Calculated properties

## Li$_{2}$ThSnSe$_{4}$ (space group P2/m)
PBEsol results
remark: doubtful
total (electronic + ionic) dielectric constant: 33.8

## CdZn$_{2}$S$_{2}$Se (space group Imm2)
r2SCAN+D4 results
total (electronic + ionic) dielectric constant: 9.1